First-principles data

When BaPd2PtIn4 (R-3m) is calculated with DFT-r2SCAN, the σ_abs/V for a small spherical nanoparticle in water at λ = 400–700 nm is 27 μm²/μm³ and the σ_abs/V for a small spherical nanoparticle in water at λ = 700–1350 nm is 4.6 μm²/μm³.
We ran DFT-r2SCAN on Ba2Cr3As2O2 (I4/mmm) and found that its shear modulus is 45.0 GPa, its elastic modulus (E) is 112 GPa, its transverse contraction ratio is 0.25, its density is 5.89 g/cc, its bulk modulus is 71.0 GPa and its elastic anisotropy index Aᵁ is 0.53.
When C6H24I2N4O2 (P2_1/c) is calculated with r2SCAN+rVV10, the a-axis hole mass m_h,a is 0.73 m_e, the m*_h,b is 46 m_e and the hole effective mass along c is 48 m_e.
We ran DFT-r2SCAN on CaLa3Ir (P2_1) and found that its magnetic moment is 0.00 μ_B/atom.